YFeCrO5 (P21/c) by HSE06 hybrid DFT → magnitude of the largest Fe magnetic moment within atomic spheres 3.87 Bohr magnetons, magnitude of the largest Cr magnetic moment within atomic spheres 1.63 Bohr magnetons, magnitude of the largest O magnetic moment within atomic spheres 0.23 Bohr magnetons
stannite CuZn2InSe4 by r²SCAN shifted to the HSE06 gap → calculated offset of the absorption onset above the band gap 0.03 eV, optical absorption edge at 10 μm⁻¹ (direct transitions only) 2.73 eV, absorption coefficient at 589 nm from direct transitions 5.7 per μm, photovoltaic efficiency limit of a 0.5 μm film from direct optical transitions 31.1 %
Y8SiP3Se4 (R-3m) by r2SCAN meta-GGA (remark: metallic, and in good metals electrons carry most of the heat) → K/μ 1.49, longitudinal speed of sound 5.58 km s⁻¹, v_t 3.32 km s⁻¹, v_m 3.68 km s⁻¹, characteristic Debye temperature Θ 381 K, amorphous limit of the lattice thermal conductivity 0.82 W/(m·K)
Zr5Co4 (C2/m) by r2SCAN meta-GGA → minimum Co–Co interatomic distance 2.35 Å, shortest Zr–Co distance 2.50 Å
YCo2Zn4 (I4/mmm) by r2SCAN meta-GGA → Y 4d projected DOS at the Fermi level (states/eV per Y atom) 0.49, Co 3d projected DOS at the Fermi level (states/eV per Co atom) 0.67, Zn 3d projected DOS at the Fermi level (states/eV per Zn atom) 0.011
Zn2FeWO6 (P1) by r²SCAN+U → bulk modulus B_0 157 GPa
MgTiI4 (P2/m) by r²SCAN+U+rVV10 → ⟨μ_spin(Ti)⟩ including induced moments 2 Bohr magnetons
PbRhPuO6 (P-31c) by r2SCAN meta-GGA → hull distance 132 meV/atom, cohesive energy (E_coh) 4.91 eV per atom, ρ_calc 8.19 g/cc, heat of formation with spin-orbit effects included -1.769 eV per atom
La2Ag5Zn12 (R-3m) by r2SCAN meta-GGA → optical reflectivity R at 450 nm 62 %, optical reflectivity R at 550 nm 67 %, optical reflectivity R at 633 nm 65 %, optical reflectivity R at 650 nm 65 %
SrInGa2 (Pnma) by r2SCAN meta-GGA → formation enthalpy -0.5 eV per atom
La5IrAu2N (Cmc21) by r2SCAN meta-GGA → electronic density of states N(E_F) with SO coupling 0.69 per eV per atom
Li3Pa2USe6 (C2/m) by r2SCAN meta-GGA → calculated E_gap 0.0 eV
Cs2KGdBr6 (Fm-3m) by r²SCAN+rVV10 → magnetic moment at the Gd site 6.96 Bohr magnetons
LuScNi4 (F-43m) by r2SCAN meta-GGA → unscreened free-carrier plasma energy ħω_p 3.34 eV, first (lowest) plasmon energy 9.84 eV, −Re(ε)/Im(ε) at a wavelength of 633 nm 0.62, fraction of incident sunlight absorbed by an opaque specimen 36 %, luminous transmittance of a 10 nm thick film 23 %, average interband dielectric loss factor ε″ over the 800–2500 nm band 53
Y12Co6Ni (Im-3) by r2SCAN meta-GGA → ⟨μ_spin(Co)⟩ within atomic spheres 0.97 Bohr magnetons
magnesium imide (P6/m) by r2SCAN meta-GGA → in-plane (ab) electron effective mass 0.42 m0, electron effective mass along the c axis 0.38 m0
Li3CeBi2 (P-3m1) by r2SCAN meta-GGA → K/μ 1.35, longitudinal speed of sound 3.42 km s⁻¹, v_t 2.09 km s⁻¹, v_m 2.30 km s⁻¹, characteristic Debye temperature Θ 237 K, amorphous limit of the lattice thermal conductivity 0.50 W/(m·K)
ScIr3Si7 (R-3c) by r2SCAN meta-GGA → bulk modulus B_0 195 GPa
WRu6Al5 (Cmmm) by r2SCAN meta-GGA → optical reflectivity R at 450 nm 51 %, optical reflectivity R at 550 nm 43 %, optical reflectivity R at 633 nm 41 %, optical reflectivity R at 650 nm 40 %
Y3RhZn (Fmmm) by r2SCAN meta-GGA → optical reflectivity R at 450 nm 43 %, optical reflectivity R at 550 nm 52 %, optical reflectivity R at 633 nm 57 %, optical reflectivity R at 650 nm 58 %
Nb4CoNi (I422) by r2SCAN meta-GGA → absorption cross section per unit volume of a small sphere in water from 400 to 700 nm 11 μm²/μm³, absorption cross section per unit volume of a small sphere in water from 700 to 1350 nm 3.2 μm²/μm³
Sc5Co5Ga (Cmcm) by r2SCAN meta-GGA → Sc 3d projected DOS at the Fermi level (states/eV per Sc atom) 0.54, Co 3d projected DOS at the Fermi level (states/eV per Co atom) 0.50, Ga 4s projected DOS at the Fermi level (states/eV per Ga atom) 0.024, Ga 4p projected DOS at the Fermi level (states/eV per Ga atom) 0.50
Ac2Fe2Si2C (C2/m) by r2SCAN meta-GGA → density of electronic states at ε_F 0.18 per eV per atom
LaScZn10 (Pmmm) by r2SCAN meta-GGA → 3d-projected electron count per Zn site in the occupied bands 10, band center ε_3d − E_F of occupied Zn states -7.73 eV